First-principles data

Crystal  Space group  Case  Method  Heat of formation [eV/atom]
Na2MoTcO6  P21/c, no. 14  -  r2SCAN+rVV10  -2.06
U3Rh2CuZn3H2  P-62m, no. 189  -  r2SCAN meta-GGA  -0.28
Cs2GeN2  C2/m, no. 12  nonmagnetic calculation  r2SCAN+rVV10  -0.22
AgLuTe2  R-3m, no. 166  -  r2SCAN+rVV10  -0.94
cadmium diphosphide (CdP2)  I4122, no. 98  -  GGA-PBE  -0.14
Sc2ZrAs2Se2  P21/m, no. 11  -  r2SCAN+rVV10  -1.58
Y5CoGe3  P63/mcm, no. 193  -  r2SCAN meta-GGA  -0.69
Fe5Co4Si3  P-3m1  -  r2SCAN meta-GGA  -0.36
BaBi3O5Cl  Cm  -  r2SCAN+rVV10  -1.67
KNaO  P-1, no. 2  -  r2SCAN meta-GGA  -1.22
Ca(HSO4)2·H2O  C2/c, no. 15  -  r2SCAN+rVV10  -1.65
RbCuCrS3  Cmcm, no. 63  -  r2SCAN meta-GGA  -0.90
Li4HfO4  Cmcm, no. 63  -  HSE06 hybrid DFT  -2.50
Er2MgGe2  P4/mbm, no. 127  -  GGA-PBE  -0.76
FrCsPdBr4  Pmmm, no. 47  -  r2SCAN+rVV10  -1.34
FeV2SbO8  Immm, no. 71  -  r2SCAN+U  -2.08